First-principles data

r2SCAN+rVV10 gives Cs2NH2(1 1 1) surface (space group C2) a surface energy of 0.08 J/m2.
r²SCAN gives Lu3Ga2Al3O12 garnet a formation energy per atom of -3.23 eV/atom.
r2SCAN+rVV10 gives MgZn2BeTe4 (space group I-42m) a volume of 27.8 Å³ per atom.
r²SCAN predicts that ZrIr2Zn(1 0 1) surface (space group P4/mmm) has a surface energy of 2.28 J/m2.
r²SCAN gives Er2ZrNi2 (space group P-1) (remark: 4f levels left out) a calculated band gap Eg of 0.00 eV.
r2SCAN+D4 predicts that the (01-16) surface of CdTe3 (space group P-3m1) (remark: perhaps lowered by a distortion) has a surface energy of 0.04 J/m2.
r²SCAN predicts that Cs2AgScI6 (space group I4/m) has a volume of 41.5 Å³ per atom.
HSE06 predicts that Ca2O(O2) (space group P2/c) has a calculated band gap Eg of 5.33 eV.
r²SCAN gives YTh3C4 (space group R-3m) a volume of 18.5 Å³ per atom.
r2SCAN+rVV10 predicts that CdP2(0 0 1) surface (space group P41212) has an E_vac − E_VBM (semilocal DFT) of 4.82 eV and a semilocal EA of 3.21 eV.
r²SCAN predicts that the (0 1 2) surface of YAP (YAlO3) has a surface energy of 1.82 J/m2.
r²SCAN gives the (3 1 0) surface of Al3O4(OH) (space group Cc) a surface energy of 1.66 J/m2.
r²SCAN gives Pd3Tl (space group P63/mmc) a net magnetization of 0.00 μ_B/atom.
r²SCAN gives Ca10As2S7 (space group P21/c) a theoretical density of 2.76 g/cm³, an energy relative to the most stable decomposition products of 23 meV per atom and a crystal binding energy relative to isolated atoms of 4.64 eV/atom.
r2SCAN+U predicts that CsLiNi12Sb2O18 (space group P1) has a volume of 11.6 Å³ per atom.
r²SCAN gives FePt4Ga3 (space group R3) a net magnetization of 0.00 μ_B/atom.